DFT results

compound & space group & case & theory & result \\
\hline
YAgGa & P63/mmc & - & HSEsol & computed band gap 0.00 eV \\
ordered Sn0.4Si0.4Ge0.2 & R3m & -0.8% uniaxial strain along [0001] & DFT-PBEsol & density of states within about 0.2 eV of the Fermi level 0.054 states/eV per atom; energy relative to the unstrained cell 0.615 meV/atom; uniaxial stress, positive in tension -0.956 GPa \\